DFT results

## polar orthorhombic (Pca21) ZrO2 with Mg on 6.25% of the cation sites and Nb on 12.5% of the cation sites, stress-free, one quasi-random Zr26Nb4Mg2O64 cell
DFT-HSE06 results
remark: not checked against measurements
lattice constant a: 5.262 Å
lattice constant b: 5.024 Å
lattice constant c: 5.062 Å

## anatase TiO2/GeO2 (001) superlattice, repeated bilayers of 2 and 1 cation planes, free of stress, C2/c symmetry, axes follow the ideal anatase cell, labeled so that a ≤ b
DFT-PBEsol results
remark: not checked against measurements
lattice constant a: 3.712 Å
lattice constant b: 3.712 Å
lattice constant c: 9.688 Å
volume per formula unit: 33.37 Å³
largest deviation of a cell angle from 90°: 0.8 degrees

## layered hexagonal (held flat) Al0.67Sc0.33N with As on 2.08% of the anion sites, cell and ions relaxed to zero stress, single Al32Sc16N47As SQS cell
DFT (LDA) results
remark: not checked against measurements
lattice constant a: 3.418 Å
lattice constant c: 4.290 Å

## rutile TiO2 with 2 Ga for Ti and 1 O vacancy in 8 formula units, lowest arrangement found, (101) film clamped to the lattice of RuO2, space group P1, the ideal rutile cell's axes
r2SCAN+rVV10 results
remark: not checked against measurements; for one orientation of the dopants; the film keeps a shear from its dopants' order
lattice constant a: 4.600 Å
lattice constant b: 4.467 Å
lattice constant c: 2.988 Å

## B3 (zinc blende) Zn0.67Mg0.33O containing 8.33 at.% substitutional Li (cation-site basis) and 4.17% compensating V_O (O-site basis), cell and ions relaxed to zero stress, single Zn28Mg16Li4O46 SQS cell
DFT-PBEsol results
remark: not checked against measurements
lattice constant a: 4.562 Å

## perovskite BaTiO3 with 2 Nd for Ba and 1 Ba vacancy in 8 formula units, lowest arrangement found, stress-free, space group P4mm, pseudocubic axes a ≤ b ≤ c
DFT (LDA) results
remark: not checked against measurements
lattice constant a: 3.887 Å
lattice constant b: 3.887 Å
lattice constant c: 3.916 Å
volume per formula unit: 59.16 Å³
mean bond angle at the anions that join octahedra: 170.8 degrees

## B1-phase Zn0.67Mg0.33O with Ga occupying 4.17% of the cation sites and 2.08% of the cation sites vacant for charge compensation, cell and ions relaxed to zero stress, single Zn29Mg16Ga2O48 SQS cell
r2SCAN+rVV10 results
remark: not checked against measurements
lattice constant a: 4.231 Å

## (Zn, Ti) co-doped layered hexagonal AlN with 8.33% Zn and 8.33% Ti on the cation sites, layers held flat, in-plane cell vectors of the wurtzite phase's (0001) plane scaled by 0% biaxial strain, one special quasi-random Al40Zn4Ti4N48 cell
DFT (LDA) results
remark: not checked against measurements
lattice constant a: 3.119 Å
lattice constant c: 4.411 Å

## a (001) superlattice of anatase TiO2 and ZrO2, 5 and 1 cation planes in turn, stress-free, space group C2, the ideal anatase cell's axes a ≤ b
DFT-PBEsol results
remark: not checked against measurements
lattice constant a: 3.810 Å
lattice constant b: 3.810 Å
lattice constant c: 9.742 Å
volume per formula unit: 35.35 Å³
largest deviation of a cell angle from 90°: 0.1 degrees

## MgO:Be (rock salt, 4 Be_Mg in 16 f.u.), single special quasirandom structure, (111) film coherently strained to TiN, SG P1, pseudocubic a ≤ b ≤ c
DFT-PBEsol results
remark: not checked against measurements; for one orientation of the dopants; the film keeps a shear from its dopants' order
lattice constant a: 4.179 Å
lattice constant b: 4.187 Å
lattice constant c: 4.212 Å

## (Si, C)-codoped Al0.67Sc0.33N in the layered hexagonal structure (buckling fixed at zero, 2.08% cation and 2.08% anion substitution, respectively), cell and ions relaxed to zero stress, single Al31Sc16SiCN47 SQS cell
DFT-r2SCAN results
remark: not checked against measurements
lattice constant a: 3.427 Å
lattice constant c: 4.309 Å

## layered hexagonal phase of AlN with hafnium on 6.25% of the cation sites and a compensating cation-vacancy concentration of 2.08% of those sites, constrained to stay flat, in-plane cell vectors of the wurtzite phase's (0001) plane scaled by -1% biaxial strain, one special quasi-random Al44Hf3N48 cell
DFT-PBEsol results
remark: not checked against measurements
lattice constant a: 3.116 Å
lattice constant c: 4.541 Å